Simulation summary

When the (010) surface of Cs2PdTe2 (Immm) (16.4 Å film) is calculated with LDA, the ionisation energy is 3.71 eV. When Cl6RbV (010) (C2/m) (6.9-Å-thick slab) is calculated with PBEsol, the ionisation energy is 7.07 eV. We ran MS1 on GaMg2MnN4 (010) (Pmn2_1) (11.4-Å-thick slab) and found that its ionisation energy is 3.59 eV. When the (11-20) surface of CsSrSbBr6 (P312) (15.2 Å film) is calculated with PBEsol (remark: doubtful: the cells may differ in a second way, such as a distortion that only some of them made, so their differences needn't come from the stated change), the ionisation energy is 6.29 eV. We ran LDA on a two-dimensional crystal of BiSbSc2Te6 (Pm) (N = 2 layers) (remark: doubtful) and found that its ionisation energy is 5.97 eV. When α-Na2O4U (100) (11.4-Å-thick slab) is calculated with PBEsol, the ionisation energy is 5.67 eV. We ran r2SCAN on S_Cl in a sheet of ClOTl (on 1 of 8 sublattice sites) (remark: doubtful) and found that its ionisation energy is 7.51 eV. In experiments on In2O3 (Ia-3), the ionisation energy is 8.15 eV. We ran PBEsol on Rh2O3(II)-type In2O3 (010) (8.3-Å-thick slab) and found that its ionisation energy is 6.40 eV. We ran LAK on Be2MgP2 (11-20) (P-3m1) (9.1-Å-thick slab) and found that its ionisation energy is 5.04 eV. We ran PBEsol on the (010) facet of scrutinyite (O2Pb) (8.9-Å-thick slab) and found that its ionisation energy is 7.33 eV. We ran PBEsol on a two-dimensional crystal of Br3CaTl and found that its ionisation energy is 6.41 eV. When the (010) surface of In2B2PAs3 (Cm) (3.7 Å film) is calculated with LDA, the ionisation energy is 5.39 eV. We ran PBEsol on ordered Rb2Se0.5Te0.5 (11-20) (R-3m) (11.6-Å-thick slab) and found that its ionisation energy is 3.50 eV. We ran r2SCAN on full-Heusler AuBiSr2 (110) (11.1-Å-thick slab) and found that its ionisation energy is 3.25 eV. When the (110) surface of RbAlS2 (Ama2) (7.8 Å film) is calculated with r2SCAN, the ionisation energy is 5.52 eV. When ordered Na0.5Li0.5BeP (11-20) (P-3m1) (5.5-Å-thick slab) is calculated with HSEsol, the ionisation energy is 5.09 eV.